monoclinic Na2LaSbTe2S2 [P2/m, no. 10] by r2SCAN (remark: doubtful: the cell and its end members may not have kept one structure) -> ΔH_mix relative to Na2LaSbTe4 (P2/m) and Na2LaSbS4 (P2/m) 23.92 meV atom⁻¹